Calculated properties

[MACE-MPA-0 (machine-learned potential)] Hg2Te3Zn [No. 5], neutral Zn-on-Te antisite (Zn_{Te}) (2-fold site), vs. pure elements, 24 atoms/cell: formation energy = 1.06 eV
[LAK] Nb2O15Ta4 [No. 8] (remark: doubtful: it includes the strain energy of another functional's geometry): formation energy = -3.08 eV per atom
[DFT-PBE] In2Ga3AlSb6 [P3m1], neutral Al-on-Ga antisite (site 1 of 3), 36-atom cell: mean outward shift of the defect site's first shell of neighbours = 0.002 Å, largest shift of a host atom = 0.004 Å
[DFT-PBEsol] Zr3C2N [P6322], (10-10) surface, 9.7 Å film: density of states within about 0.2 eV of the Fermi level = 0.437 states/eV per atom
[DFT-PBE] AgCo [No. 187]: density of states within about 0.2 eV of the Fermi level = 1.104 states/eV per atom, mean Fermi velocity = 3.134 10⁵ m/s, spin polarisation near the Fermi level = -73.15 %, largest spin moment on one atom = 1.780 μB
[WC] fcc Pd, (001)-oriented surface, film 21.3 angstroms in thickness: density of states within about 0.2 eV of the Fermi level = 2.165 states/eV per atom
[DFT-r2SCAN] IrO8Ru3 [No. 12], neutral Ru vacancy defect (Vac_{Ru}) (site 2 of 2), vs. pure elements, 24 atoms/cell (remark: doubtful: it includes the strain energy of another functional's geometry): formation energy = 4.91 eV
[DFT-PBEsol] Li9NP2 [No. 166]: static dielectric constant = 10.8
[DFT (LDA)] RbC8 [P6/mmm], (10-10) surface, 8.6 Å film: surface energy = 3.17 J/m²
[DFT-PBEsol] NiAs-type CuSn: density of states within about 0.4 eV of the Fermi level = 0.364 states/eV per atom
[DFT (LDA)] AsPTa2 [No. 44], (010)-oriented surface, film 5.1 angstroms in thickness (remark: doubtful: it includes the strain energy of another functional's geometry): surface energy = 2.92 J/m²
[DFT-PBE] GeN4SiSn [No. 6], neutral Sn-on-Ge antisite (Sn_{Ge}) (site 1 of 2), 28-atom simulation cell: mean outward shift of the defect site's first shell of neighbours = 0.128 Å, largest shift of a host atom = 0.225 Å